{"formula": "Y4BiSbS3", "sg": "P-6m2", "xc": "PET-OMat-S (machine-learned potential)", "highest Gamma-point phonon wavenumber of the calculated cell [cm-1]": 320.9, "excess enthalpy over a mechanical mixture of P-6m2 Y4Sb2S3 and P-6m2 Y4Bi2S3 [meV per atom]": 1.201}
{"formula": "SrPbLa4O8", "sg": "Amm2, orthorhombic", "xc": "MACE-MPA-0 (machine-learned potential)", "highest Gamma-point phonon wavenumber of the calculated cell [cm-1]": 490.3}
{"formula": "Mg3As2", "sg": "C2/m", "xc": "r2SCAN", "highest Gamma-point phonon wavenumber of the calculated cell [cm-1]": 356.8}
{"formula": "LaSc", "sg": "Pmma, orthorhombic", "xc": "PET-OMat-S (machine-learned potential)", "highest Gamma-point phonon wavenumber of the calculated cell [cm-1]": 163.6}
{"formula": "BaSrH3NSe6", "sg": "P-62c, hexagonal", "xc": "PET-MAD-S 1.6+D3(BJ) (machine-learned potential)", "highest Gamma-point phonon wavenumber of the calculated cell [cm-1]": 2378}
{"formula": "rocksalt CaTe", "sg": "Fm-3m, cubic", "xc": "LDA", "highest Gamma-point phonon wavenumber of the calculated cell [cm-1]": 182.8}
{"formula": "SrCaZrRuO6", "sg": "I-4, tetragonal", "xc": "SevenNet-0 (machine-learned potential)", "highest Gamma-point phonon wavenumber of the calculated cell [cm-1]": 748.2}
{"formula": "Ge2BiSbTeSe4", "sg": "Cm, monoclinic", "xc": "MACE-MPA-0 (machine-learned potential)", "highest Gamma-point phonon wavenumber of the calculated cell [cm-1]": 183.8}
{"formula": "Sc3Ga2N5", "sg": "C2/m, monoclinic", "xc": "PBE", "highest Gamma-point phonon wavenumber of the calculated cell [cm-1]": 590.6}
{"formula": "Sn3SiC4", "sg": "P-43m, cubic", "xc": "PBEsol+D3(BJ)", "highest Gamma-point phonon wavenumber of the calculated cell [cm-1]": 710.2, "excess enthalpy over a mechanical mixture of F-43m SnC and F-43m SiC [meV per atom]": 59.57}
{"formula": "Ga2SeS", "case": "two-dimensional structure", "xc": "PBEsol", "highest Gamma-point phonon wavenumber of the calculated cell [cm-1]": 345.7}
{"formula": "BaSrHfTiO6", "sg": "I-4, tetragonal", "xc": "PBEsol", "highest Gamma-point phonon wavenumber of the calculated cell [cm-1]": 807.3}
{"formula": "Mg3CdS4", "sg": "Pm-3m, cubic", "xc": "PBE", "highest Gamma-point phonon wavenumber of the calculated cell [cm-1]": 275.3, "excess enthalpy over a mechanical mixture of Fm-3m CdS and Fm-3m MgS [meV per atom]": 24.64}
{"formula": "Zr3SnO8", "sg": "I-42m, tetragonal", "xc": "rigid-ion Morse (force field)", "highest Gamma-point phonon wavenumber of the calculated cell [cm-1]": 895.3}
{"formula": "Cd3Hg3Be5ZnS12", "sg": "P31m, trigonal", "xc": "PET-OMat-S+D3(BJ) (machine-learned potential)", "highest Gamma-point phonon wavenumber of the calculated cell [cm-1]": 607.0, "excess enthalpy over a mechanical mixture of P3m1 CdHgZn2S4 and P3m1 CdHgBe2S4 [meV per atom]": -0.291}
{"formula": "InGaScAlO6", "sg": "Cm, monoclinic", "xc": "MACE-MPA-0 (machine-learned potential)", "highest Gamma-point phonon wavenumber of the calculated cell [cm-1]": 744.6}
{"formula": "Hf8Zr4AlGa3", "sg": "Fmm2, orthorhombic", "xc": "PET-OMat-S (machine-learned potential)", "highest Gamma-point phonon wavenumber of the calculated cell [cm-1]": 230.3}
{"formula": "Al3GaAs4", "sg": "P-43m", "xc": "PBE", "highest Gamma-point phonon wavenumber of the calculated cell [cm-1]": 362.9, "excess enthalpy over a mechanical mixture of F-43m AlAs and F-43m GaAs [meV per atom]": 2.634}
{"formula": "rock-salt ZrC", "sg": "Fm-3m", "xc": "MACE-MPA-0 (machine-learned potential)", "highest Gamma-point phonon wavenumber of the calculated cell [cm-1]": 546.4}
{"formula": "InAlP2", "sg": "Cm", "xc": "PBE", "highest Gamma-point phonon wavenumber of the calculated cell [cm-1]": 407.8}
{"formula": "SiGe7", "sg": "P-43m, cubic", "xc": "PBE", "remark": "doubtful", "highest Gamma-point phonon wavenumber of the calculated cell [cm-1]": 343.0}
{"formula": "CsCdI3", "sg": "Pm-3m, cubic", "xc": "MACE-MPA-0 (machine-learned potential)", "highest Gamma-point phonon wavenumber of the calculated cell [cm-1]": 128.2}
{"formula": "Pb4TeS3", "sg": "Pm-3m, cubic", "xc": "r2SCAN", "highest Gamma-point phonon wavenumber of the calculated cell [cm-1]": 111.9}
{"formula": "In3AlN4", "sg": "Pm, monoclinic", "xc": "PET-OMAD-S (machine-learned potential)", "highest Gamma-point phonon wavenumber of the calculated cell [cm-1]": 657.8}